Simulation summary

## AlN, temperature: 300
Boltzmann equation in the hybrid HSE06 results
mean lattice thermal conductivity in HSE06 at 300 K: 333.0 W/(m K)
lattice thermal conductivity in its worst direction at 300 K by the Boltzmann equation in HSE06: 311.98 W/(m K)
ratio of the best direction's lattice thermal conductivity to the worst's at 300 K by the Boltzmann equation in HSE06: 1.10
mean width of the phonons, as a share of their frequency, at 300 K by the Boltzmann equation in HSE06: 0.19 %
share of the lattice thermal conductivity that is tunnelling between modes at 300 K by the Boltzmann equation in HSE06: 0.03 %
measured: thermal conductivity = 170 W/(m K) (manufacturer's data)

## CrRhF6 (R-3), temperature: 300
Boltzmann equation in the hybrid HSE06 results
remark: without scattering by spins
mean lattice thermal conductivity in HSE06 at 300 K: 19.4 W/(m K)
lattice thermal conductivity in its worst direction at 300 K by the Boltzmann equation in HSE06: 16.48 W/(m K)
ratio of the best direction's lattice thermal conductivity to the worst's at 300 K by the Boltzmann equation in HSE06: 1.54

## PbTi2O5 (Pbam), temperature: 300
Boltzmann equation in the hybrid HSE06 results
mean lattice thermal conductivity in HSE06 at 300 K: 2.14 W/(m K)
lattice thermal conductivity in its worst direction at 300 K by the Boltzmann equation in HSE06: 1.76 W/(m K)
ratio of the best direction's lattice thermal conductivity to the worst's at 300 K by the Boltzmann equation in HSE06: 1.53
mean width of the phonons, as a share of their frequency, in HSE06 at 300 K: 5.1 %
share of the lattice thermal conductivity that is tunnelling between modes at 300 K by the Boltzmann equation in HSE06: 39.05 %

## Li2YScC2 (R3m), temperature: 300
Boltzmann equation in the hybrid HSE06 results
mean lattice thermal conductivity in HSE06 at 300 K: 18.0 W/(m K)
lattice thermal conductivity in its worst direction at 300 K by the Boltzmann equation in HSE06: 16.59 W/(m K)
ratio of the best direction's lattice thermal conductivity to the worst's at 300 K by the Boltzmann equation in HSE06: 1.13
mean width of the phonons, as a share of their frequency, at 300 K by the Boltzmann equation in HSE06: 1.16 %
share of the lattice thermal conductivity that is tunnelling between modes at 300 K by the Boltzmann equation in HSE06: 1.44 %